First-principles data

[r²SCAN] Zr₄CN₃ [Pm-3m]: absorption cross section per unit volume of a small sphere in water from 400 to 700 nm = 44 μm²/μm³, absorption cross section per unit volume of a small sphere in water from 700 to 1350 nm = 2.0 μm²/μm³
[r2SCAN+rVV10] Y2MgTe3 [R-3c]: worst-axis resistivity scaling figure of merit ρ0 × λ = 35.0 ×10⁻¹⁶ Ω m²
[r²SCAN] Hf₂V₂O₈(SO₄) [Cc]: avg. Bader charge (Hf) = 2.81 e, avg. Bader charge (V) = 2.33 e, avg. Bader charge (S) = 4.16 e, avg. Bader charge (O) = -1.20 e
[r²SCAN] Sc4AsTe3 [Cmmm]: plasma frequency ωp = 2.89 eV, rms band velocity at the Fermi level = 3.78 ×10⁵ m/s, product of electrical resistivity ρ and carrier mean free path λ = 23.5 ×10⁻¹⁶ Ω m², min. plasma freq. = 2.48 eV, maximum plasma energy ħω_p = 3.20 eV, resistivity × MFP along the best axis = 19.8 ×10⁻¹⁶ Ω m²
[r²SCAN] MoFeAl [I4mm]: NN Fe–Al separation = 2.52 Å, NN Mo–Fe separation = 2.55 Å
[r²SCAN] Ba₃LaAg₄ [P4/mmm]: worst-axis resistivity scaling figure of merit ρ0 × λ = 19.0 ×10⁻¹⁶ Ω m²
[r²SCAN] Mg2NbRh5B2 [P4/mbm]: enthalpy of formation = -0.57 eV/atom
[r²SCAN] HfTi₂Ni₄As₄ [Pm]: plasma frequency ωp = 1.00 eV, rms band velocity at the Fermi level = 1.86 ×10⁵ m/s, product of electrical resistivity ρ and carrier mean free path λ = 96.6 ×10⁻¹⁶ Ω m², min. plasma freq. = 0.76 eV, maximum plasma energy ħω_p = 1.19 eV, resistivity × MFP along the best axis = 64.9 ×10⁻¹⁶ Ω m²
[r²SCAN] YZrAu₆ [Pmm2]: calculated SOC-corrected band gap = 0.00 eV
[r²SCAN] Y12Co6Ga [Im-3]: normalized volume derivative of the magnetic moment, (V/M)(dM/dV) = 2.95, bulk modulus = 52.0 GPa
[r²SCAN] VW₂ [Fmmm]: average volume per atom = 15.0 A^3/atom
[r²SCAN] TaNb₂Ru [P4/mmm]: enthalpy of formation = -0.22 eV/atom